DFT results

Calculations on the (100) surface plane of tetragonal CuGaPt2 [I4/mmm] (4.0 Å slab) with GGA-PBEsol (remark: doubtful) yield a mean density of states in a window of roughly ±0.2 eV centred on EF of 0.527 states/eV per atom.
With WC, we obtain for the (110) surface of AuIn6Bi2 [P2/m] (7.6 Å film) a mean density of states in a window of roughly ±0.2 eV centred on EF of 0.384 states/eV per atom.
Calculations on the (100) surface of ScAgGa [Immm] (6.7 Å film) with r²SCAN+D3(BJ)-ATM yield a mean density of states in a window of roughly ±0.2 eV centred on EF of 0.914 states/eV per atom.
Calculations on the (100) surface plane of tetragonal Au2Si2Yb [I4/mmm] (4.3 Å slab) with SG4 (remark: doubtful) yield a mean density of states in a window of roughly ±0.2 eV centred on EF of 0.544 states/eV per atom.
Calculations on tetragonal CdMg2N2 [I4/mmm] with LDA yield a mean density of states in a window of roughly ±0.2 eV centred on EF of 0.222 states/eV per atom.
Calculations on the (010) surface plane of orthorhombic B2CoMn [Pmc2_1] (11.9 Å slab) with HSE (remark: doubtful: the cells may be in different spin or electronic states, so their differences needn't come from the stated change) yield a mean density of states in a window of roughly ±0.2 eV centred on EF of 0.123 states/eV per atom and a spin polarization P close to the Fermi level of 65.46 %.
With GGA-PBEsol, we obtain for the (101) surface plane of tetragonal Au4Ca5Ge [P4/mmm] (10.4 Å slab) a mean density of states in a window of roughly ±0.2 eV centred on EF of 0.566 states/eV per atom.
With GAM, we obtain for the (010) surface of Ni3Sn2Sb2 [Cm] (8.1 Å film) a mean density of states in a window of roughly ±0.2 eV centred on EF of 0.555 states/eV per atom.
Calculations on a (10-10) film of TaCrAlC (about 8 Å thick (on the ordered crystal's own axes), with Si for the outermost Al) with GGA-PBEsol (remark: doubtful) yield a mean density of states in a window of roughly ±0.2 eV centred on EF of 0.739 states/eV per atom and a maximum atom-resolved spin moment of 1.967 μB.
With GGA-PBEsol, we obtain for the (100) surface plane of tetragonal GeMgMn [P4/nmm] (5.7 Å slab) a mean density of states in a window of roughly ±0.2 eV centred on EF of 0.687 states/eV per atom, a spin polarization P close to the Fermi level of -11.40 % and a maximum atom-resolved spin moment of 2.688 μB.
With GGA-PBEsol, we obtain for the (001) surface plane of monoclinic In4Ni3 [C2/m] (4.9 Å slab) (remark: doubtful: the average over energy may be far from the value at the Fermi level itself, and can even change the other way) a mean density of states in a window of roughly ±0.2 eV centred on EF of 0.598 states/eV per atom.
Calculations on rhombohedral Al2BaPt [R3m] with GGA-PBEsol yield a mean density of states in a window of roughly ±0.2 eV centred on EF of 0.724 states/eV per atom, a mean Fermi speed of 3.588 10⁵ m/s, an arithmetic mean of the Voigt and Reuss shear moduli of 28.44 GPa, a Young's modulus E in the Hill approximation of 74.06 GPa, a C11 of 145.2 GPa and a C12 of 52.43 GPa.
Calculations on the (11-20) surface of In5Te2Se2S [R3m] (4.2 Å film) with HSE yield a mean density of states in a window of roughly ±0.2 eV centred on EF of 0.126 states/eV per atom.
Calculations on the (110) surface plane of tetragonal FeHfMgSc [P4mm] (10.8 Å slab) with r²SCAN yield a mean density of states in a window of roughly ±0.2 eV centred on EF of 0.607 states/eV per atom.
With r²SCAN+SOC, we obtain for tetragonal AgLaPdSn2 [P4/nmm] a mean density of states in a window of roughly ±0.2 eV centred on EF of 0.407 states/eV per atom.
Calculations on the (001) surface of MnGaSn [I4/mmm] (6.1 Å film) with LDA yield a mean density of states in a window of roughly ±0.2 eV centred on EF of 0.982 states/eV per atom, a spin polarization P close to the Fermi level of -17.95 % and a maximum atom-resolved spin moment of 2.046 μB.
With BLYP, we obtain for rhombohedral Mo2Ta2W3 [R-3m] a mean density of states in a window of roughly ±0.2 eV centred on EF of 0.425 states/eV per atom.
With HSE, we obtain for the (100) surface plane of orthorhombic Mo2NbW [Immm] (6.3 Å slab) a mean density of states in a window of roughly ±0.2 eV centred on EF of 0.653 states/eV per atom.
Calculations on monoclinic Rh3Sn4 [C2/m] with HSE yield a mean density of states in a window of roughly ±0.2 eV centred on EF of 0.367 states/eV per atom.
Calculations on the (110) surface plane of tetragonal AlAu5Zn4 [P4/mmm] (6.7 Å slab) with GGA-PBEsol (remark: doubtful) yield a mean density of states in a window of roughly ±0.2 eV centred on EF of 0.309 states/eV per atom.
Calculations on the (10-10) surface plane of hexagonal SSc2 [P6_3/mmc] (11.9 Å slab) with HSE yield a mean density of states in a window of roughly ±0.2 eV centred on EF of 0.659 states/eV per atom.
Calculations on the (10-10) surface plane of trigonal Au2NiSc3 [P-3m1] (4.0 Å slab) with mTASK yield a mean density of states in a window of roughly ±0.2 eV centred on EF of 0.653 states/eV per atom.
Calculations on Zr2VTe4 [C2/m] with BEEF-vdW yield a mean density of states in a window of roughly ±0.2 eV centred on EF of 0.502 states/eV per atom, a spin polarization P close to the Fermi level of 6.39 % and a maximum atom-resolved spin moment of 2.219 μB.
With HSE, we obtain for the (110) surface of YbPb [P4/mmm] (12.5 Å film) (remark: doubtful) a mean density of states in a window of roughly ±0.2 eV centred on EF of 0.413 states/eV per atom.